Computed values

Within LDA on r2SCAN+rVV10 geometries, a free-standing (110) film of 6 cation layers cut from rutile (P42/mnm) TiO2 (2×1 cell, bare, doped with 1 Zn for Ti and 1 O vacancy per 38 Å² cell, dopants in the outermost cation layer) (remark: the same calculation in r2SCAN+rVV10 missed its lab check) is found to have a segregation energy relative to the film centre, negative if favourable of -0.313 eV per Zn.